a-InGaZnO$_4$ at a low density of 4.75 g/cm³, O atom (neighbours In at 2.08 Å (which has 4 O), In at 2.09 Å (5 O), In at 2.13 Å (3 O); 2.43 Å from the defect) at an O vacancy (charge 0; the missing O was bonded to 2 In and 1 Ga; nearest metals In at 1.5 Å, Ga at 1.7 Å, Zn at 2.5 Å, In at 2.7 Å and Ga at 3.0 Å), 1 eV broadening, energy scale calibrated to ZnO's measured peak
functional: r2SCAN with half a core hole
remark: not checked against measurements; a learned potential made the glass; includes a lasting rearrangement of the glass
peak cross-section of the O K-edge absorption (1st of 4 peaks): 1.44 Mb
peak cross-section of the O K-edge absorption (2nd of 4 peaks): 0.60 Mb
peak cross-section of the O K-edge absorption (3rd of 4 peaks): 0.70 Mb
peak cross-section of the O K-edge absorption (4th of 4 peaks): 0.49 Mb